First-principles data

[r²SCAN] MgPd6In (I4mm): Pd 4d partial density of states at the Fermi level per eV per Pd atom = 0.86, In 5s partial density of states at the Fermi level per eV per In atom = 0.15, In 5p partial density of states at the Fermi level per eV per In atom = 0.14
[r²SCAN] ScZr2Al (No. 139): Sc 3d partial density of states at the Fermi level per eV per Sc atom = 0.58, Zr 4d partial density of states at the Fermi level per eV per Zr atom = 1.05, Al 3p partial density of states at the Fermi level per eV per Al atom = 0.31